Crystal & Symmetry & System & Method & Remark & Substitution energy E$_{sub}$ [eV] \\
\hline
Hf$_{2}$TiNi & P4/mmm & zirconium incorporated on the hafnium sublattice, sublattice concentration 1/16 & DFT-PBEsol & doubtful: the cells may differ in a second way, such as a distortion that only some of them made, so their differences needn't come from the stated change & 0.0 \\
Ta$_{2}$Rh$_{5}$Ni & Pbam & platinum incorporated on the nickel sublattice, sublattice concentration 1/4 & DFT (LDA) & doubtful: it includes the strain energy of another functional's geometry & -0.6 \\
diniobium carbide (Nb$_{2}$C) & P$\bar{3}$m1 & aluminum incorporated on the niobium sublattice, sublattice concentration 1/18 & DFT-PBEsol & - & 1.2 \\
Sc$_{4}$IrCo$_{2}$ & R$\bar{3}$m & aluminum incorporated on the cobalt sublattice, sublattice concentration 1/8 & DFT (LDA) & doubtful: it includes the strain energy of another functional's geometry & -0.1 \\
Sc$_{4}$Pd$_{2}$NiZn & R$\bar{3}$m & silver incorporated on the zinc sublattice, sublattice concentration 1/4 & DFT-r2SCAN & - & 0.3 \\
Ba2Pt5Au5 & Pmmm & Sr substituting for Ba (next to 6 Au and 12 Pt), 1 in 4 & r²SCAN+SOC & doubtful: it includes the strain energy of another functional's geometry & -0.1 \\
Cu$_{3}$Sn & P6$_{3}$/mmc & antimony incorporated on the copper sublattice, sublattice concentration 1/18 & vdW-DF-cx & doubtful: it includes the strain energy of another functional's geometry & 1.7 \\
orthorhombic cadmium diphosphide & - & manganese incorporated on the phosphorus sublattice (site 2 of 2), sublattice concentration 1/16 & DFT-r2SCAN & - & 2.1 \\
chalcopyrite zinc tin nitride & - & phosphorus incorporated on the nitrogen sublattice, sublattice concentration 1/16 & DFT-r2SCAN & - & 0.9 \\
C15 TiCo$_{2}$ & Fd$\bar{3}$m & lanthanum incorporated on the titanium sublattice, sublattice concentration 1/8 & DFT-r2SCAN & - & 1.9 \\
ZnIn$_{2}$S$_{2}$Se$_{2}$ & P1 & copper incorporated on the zinc sublattice, sublattice concentration 1/5 & DFT-PBEsol & - & 1.6 \\
Ir$_{2}$AuZn$_{3}$ & P4/mmm & aluminum incorporated on the zinc sublattice (next to 4 Au, 4 Ir and 6 Zn), sublattice concentration 1/12 & r²SCAN+SOC & doubtful: it includes the strain energy of another functional's geometry & -1.3 \\
SC16 gallium arsenide & Pa$\bar{3}$ & phosphorus incorporated on the gallium sublattice, sublattice concentration 1/16 & r²SCAN+D3(BJ) & - & 1.6 \\
Sn$_{3}$Ge$_{5}$SeTe$_{7}$ & P1 & antimony incorporated on the tellurium sublattice (site 2 of 7), sublattice concentration 1/14 & DFT-PBEsol & doubtful & 0.5 \\
B2 ruthenium aluminide & - & yttrium incorporated on the ruthenium sublattice, sublattice concentration 1/16 & OFR2 & - & 1.5 \\
Cu2ZnGeTe4 & I-42m & Ni substituting for Ge, 1 in 4 & DFT (LDA) & doubtful: it includes the strain energy of another functional's geometry & 0.4 \\
Ta$_{2}$Se & P4/nmm & calcium incorporated on the tantalum sublattice (13-fold site), sublattice concentration 1/16 & rVV10 & - & -0.6 \\
AlB2-type TiB2 & P6/mmm & Ga substituting for Ti, 1 in 8 & DFT-r2SCAN & - & 5.7 \\
FeSi2 & Cmce & Pd substituting for Si (site 2 of 2), 1 in 16 & DFT-r2SCAN & - & 2.2 \\
NbPd$_{14}$Ag & P4/mmm & platinum incorporated on the palladium sublattice (site 1 of 5), sublattice concentration 1/28 & vdW-DF2 & doubtful: it includes the strain energy of another functional's geometry & 0.0 \\
InPO4 & I41/amd & Ge substituting for In, 1 in 6 & r²SCAN+D3(BJ)-ATM & doubtful: it includes the strain energy of another functional's geometry & 3.3 \\
Mn$_{3}$FeP$_{2}$ & Pm & copper incorporated on the iron sublattice, sublattice concentration 1/4 & DFT-r2SCAN & doubtful & 0.6 \\
americium antimonide (AmSb) & R$\bar{3}$m & lead incorporated on the antimony sublattice, sublattice concentration 1/14 & DFT-r2SCAN & doubtful: it includes the strain energy of another functional's geometry & 1.4 \\
chalcopyrite cadmium germanium arsenide & - & copper incorporated on the germanium sublattice, sublattice concentration 1/8 & DFT (LDA) & doubtful: it includes the strain energy of another functional's geometry & 1.3 \\
γ-pentaniobium trisilicide & - & arsenic incorporated on the silicon sublattice, sublattice concentration 1/12 & DFT-PBEsol & - & 0.0 \\
BaRh2In9 & P6/mmm & Hg substituting for In (10-fold site), 1 in 18 & PET-OMat-S (machine-learned potential) & - & 0.1 \\
Ta$_{2}$Ti$_{6}$Si$_{5}$Ge$_{3}$ & Pm & niobium incorporated on the tantalum sublattice (next to 3 Ge, 5 Si, 2 Ta and 2 Ti), sublattice concentration 1/4 & DFT-HSE06 & doubtful: it includes the strain energy of another functional's geometry & -0.3 \\
vanadyl molybdate (VMoO$_{5}$) & P4/n & potassium incorporated on the molybdenum sublattice, sublattice concentration 1/4 & DFT-r2SCAN & - & 5.2 \\
Sc$_{2}$AsSb & P6$_{3}$/mmc & bismuth incorporated on the antimony sublattice, sublattice concentration 1/8 & DFT (LDA) & doubtful: it includes the strain energy of another functional's geometry & 0.5 \\
Al$_{7}$P$_{3}$As$_{4}$ & R3m & silicon incorporated on the aluminum sublattice (site 2 of 7), sublattice concentration 1/21 & PBEsol+D3 & doubtful: it includes the strain energy of another functional's geometry & 1.7 \\
barium hafnium sulfide (BaHfS$_{3}$) & Cmmm & bismuth incorporated on the hafnium sublattice, sublattice concentration 1/6 & rMS-RPBEl & doubtful: it includes the strain energy of another functional's geometry & 5.1 \\
K$_{3}$SeO$_{4}$F & I4/mcm & bromine incorporated on the fluorine sublattice, sublattice concentration 1/4 & r²SCAN+D3(BJ) & doubtful: the cell isn't fully relaxed & 2.4 \\